Computed values

compound  space group  method  formation energy [eV per atom]
Cd1 Se3 Sn1 Zn1  #156  PBEsol  -0.44